Simulation summary

r²SCAN+rVV10 predicts that Cs2PrNdS4 (P2/m) has a distance to the next valence band of 0.00 eV.
r²SCAN+rVV10 gives Ba<sub>6</sub>As<sub>3</sub>N (R-3) a distance to the next valence band of 0.03 eV.
r²SCAN+rVV10 predicts that Cs<sub>3</sub>LaBr<sub>6</sub> (cesium lanthanum bromide) (C2/c) has a distance to the next valence band of 0.00 eV.
r²SCAN+rVV10 gives RbLiNd<sub>2</sub>S<sub>4</sub> (rubidium lithium neodymium sulfide) (Cmcm) a distance to the next valence band of 0.00 eV.
r2SCAN meta-GGA predicts that BiRhF6 (R-3) has a distance to the next valence band of 0.11 eV.
r²SCAN+rVV10 gives HfSeS (P3m1) a distance to the next valence band of 0.00 eV.
r2SCAN meta-GGA predicts that calcium tellurate (P2/c) has a distance to the next valence band of 0.02 eV.
r2SCAN meta-GGA predicts that Mg<sub>2</sub>TiSnO<sub>6</sub> (magnesium titanium tin oxide) (R3) has a distance to the next valence band of 0.00 eV.
r2SCAN meta-GGA predicts that K<sub>2</sub>Li<sub>2</sub>ZrSe<sub>4</sub> (potassium lithium zirconium selenide) (C2/m) has a distance to the next valence band of 0.04 eV.
r²SCAN+rVV10 gives Ag3SbF8 (C222) a distance to the next valence band of 0.21 eV.
r²SCAN+rVV10 gives tricesium bismuthide (Fm-3m) a distance to the next valence band of 0.00 eV.
r2SCAN meta-GGA predicts that SrAgSbS<sub>3</sub> (P2<sub>1</sub>/m) has a distance to the next valence band of 0.13 eV.
r2SCAN meta-GGA gives SrAu<sub>2</sub>(SO<sub>4</sub>)<sub>4</sub> (C2/c) a distance to the next valence band of 0.00 eV.
r²SCAN+rVV10 gives the Cs-Tl-Bi compound Cs<sub>2</sub>TlBi (P2<sub>1</sub>/m) a distance to the next valence band of 0.04 eV.
r2SCAN meta-GGA predicts that Cs2ZrGe2O7 (C2/c) has a distance to the next valence band of 0.00 eV.
r²SCAN+rVV10 predicts that C<sub>18</sub>H<sub>14</sub>F<sub>4</sub>I<sub>2</sub>N<sub>4</sub> (C2/m) has a distance to the next valence band of 0.06 eV.